Calculated properties

With r²SCAN + Boltzmann transport, we obtain for Ta3B2 (tantalum boride) [#127] (remark: this method missed its lab check) a ρ_ph along the a axis at 295 K of 11.1 μΩ·cm, a phonon-limited electrical resistivity along c at 295 K of 6.51 μΩ·cm and a phonon-limited electrical resistivity at 295 K, averaged over directions of 8.98 μΩ·cm. Calculations on ZrCo2Si2 (zirconium cobalt silicide) [#139] with RPBE + Boltzmann transport (remark: the same calculation in r2SCAN missed its lab check) yield a ρ_ph along the a axis at 295 K of 19.4 μΩ·cm, a phonon-limited electrical resistivity along c at 295 K of 8.12 μΩ·cm and a phonon-limited electrical resistivity at 295 K, averaged over directions of 13.3 μΩ·cm. With RPBE + Boltzmann transport, we obtain for CrB-type calcium monosilicide (remark: the same calculation in r2SCAN missed its lab check) a ρ_ph along the a axis at 295 K of 39.6 μΩ·cm, an electrical resistivity due to phonon scattering at 295 K, current along b of 63.3 μΩ·cm, a phonon-limited electrical resistivity along c at 295 K of 23.6 μΩ·cm and a phonon-limited electrical resistivity at 295 K, averaged over directions of 36.0 μΩ·cm. Calculations on Re3N (rhenium nitride) [#187] with r²SCAN + Boltzmann transport with electron-phonon scattering (remark: this method missed its lab check) yield a ρ_ph along the a axis at 295 K of 16.7 μΩ·cm, a phonon-limited electrical resistivity along c at 295 K of 10.8 μΩ·cm, a phonon-limited ρ (295 K, from direction-averaged σ) of 14.1 μΩ·cm and a carrier mean free path of the electrons at 295 K, as the ρλ product over the electron-phonon resistivity of 6.07 nm.